GaAs in F-43m, ordered alloy with B on 1 of 8 Ga sites, neutral Ga7BAs8 cell of symmetry F-43m, in tension along [111], other stresses relaxed by HSE06 on r2SCAN geometries (remark: not checked against measurements; a rough estimate, from a coarse k-mesh; the structure may change to another form before the highest stress; the functionals may not fail in the same way; earlier instabilities weren't tested) -> ideal tensile strength estimated at the r2SCAN peak strain 11.3 GPa